Computed values

| Formula | Symmetry | System | Theory | Remark | Result |
|---|---|---|---|---|---|
| TiCr2AlC2 | P63/mmc | - | DFT (PBEsol) | - | bulk modulus B0 185 GPa |
| Mn3Fe2Ni | P3m1, #156 | - | DFT (PBEsol) | - | volume 10.3 Å3/atom |
| MgZrIn | P4/nmm | - | rSCAN | - | E_form -0.17 eV/atom |
| TiS | P-6m2, #187 | at 4 GPa | GW (G₀W₀@PBE) | - | calculated band gap Eg 0.00 eV |
| Cu2SnS2Te | Imm2, #44 | - | DFT (PBEsol) | - | volume 22.0 Å3/atom |
| Cs2NaP | P63/mmc, #194 | - | vdW-DF3-opt2 | - | C13 10.10 GPa; C33 9.39 GPa; C44 11.19 GPa; Hill-averaged Poisson ratio 0.254; aggregate compressional wave velocity VP 2.448 km s⁻¹; shear sound speed (polycrystalline) 1.407 km s⁻¹ |
| PbSnTe2 | Amm2 | - | optB86b-vdW | - | calculated smallest valence-to-conduction band gap at the same k-point 0.697 eV |
| Y3TaCo8 | R3m | - | r2SCAN meta-GGA | doubtful | E_form -0.06 eV/atom |
| Zr3TeS5 | P31m, #157 | - | HSE12 | - | calculated smallest valence-to-conduction band gap at the same k-point 2.043 eV |
| Ta7Pt6 | R-3m | - | r2SCAN meta-GGA | - | a-axis length 5.216 Å; unit-cell parameter c 27.70 Å; mass density 18.60 g/cm^3; mean nearest-neighbor separation 2.678 Å; d_min(Pt–first shell) 2.574 Å; distance from Pt to its farthest first-shell neighbor 3.170 Å |
| Hf3SiO8 | I-42m | - | HISS+SOC | - | calculated band gap Eg 7.21 eV |
| Ge5Se7 | C2/m, #12 | +3% uniaxial strain along [100], other dimensions held | DFT (PBEsol) | doubtful | mean density of states in a window of roughly ±0.4 eV centred on EF 0.360 states/eV per atom |
| AgZn2GaSe4 | I-42m, #121 | - | HSE06 hybrid DFT | - | calculated smallest valence-to-conduction band gap at the same k-point 1.840 eV |
| SrCr2O5 | P21/m, #11 | - | rMS-RPBEl | - | total magnetic moment per atom 0.00 μ_B/atom |
| InZnVF6 | P312 | spins alternating (10-10) planes | HSE06 hybrid DFT | - | total magnetic moment per atom 0.00 μ_B/atom |
| Ba2BiTaO6 | C2/m | - | BLYP | doubtful | directionally averaged hole effective mass (harmonic mean) 0.419 m_e |
| CaIr2Sn7 | I4/mmm | - | DFT (PBEsol) | - | bulk modulus B0 83 GPa |
| Ta6Ni7 | R-3m | - | r2SCAN meta-GGA | - | mean density of states in a window of roughly ±0.4 eV centred on EF 0.969 states/eV per atom; GH 107.9 GPa; Hill-averaged Young's modulus 280.6 GPa; C11 393.3 GPa; C12 170.3 GPa; C13 142.0 GPa |
| C4H6N4O3S2 | P-1, #2 | -1.5% biaxial strain in the (100) plane, other dimensions held | DD-r²SCANH | - | calculated smallest valence-to-conduction band gap at the same k-point 6.128 eV |
| C16H11BrO | P21/c, #14 | at 1 GPa | HSE06+D3 | - | distance from H to its farthest first-shell neighbor 1.095 Å; relative volume change -7.342 % |
| LiBi4Nb3O14 | C2/c | +4.5% shear strain between [001] and [010] | HSE06 hybrid DFT | - | average electron effective mass 1.23 m_e |
| distorted 1T-NbTe2 | - | +2.25% uniaxial strain along [010], other dimensions held | TASK | - | mean density of states in a window of roughly ±0.2 eV centred on EF 0.397 states/eV per atom |
| FeCo7 | P-6m2, #187 | - | MEAM (force field) | without LO-TO splitting | highest phonon wavenumber at q = 0 (without LO–TO splitting) 305 cm-1 |
| OsBi6O12 | R-3, #148 | - | rev-vdW-DF2 | - | mean density of states in a window of roughly ±0.4 eV centred on EF 0.327 states/eV per atom |